First-principles data

mTASK predicts that rhombohedral NaSrPb$_3$B$_3$N$_6$ (R$\bar{3}$m, #166) has a calculated VBM–CBM gap of 1.11 eV. HSE06 predicts that SrTiSb2 (R-3m) has a calculated VBM–CBM gap of 0.00 eV.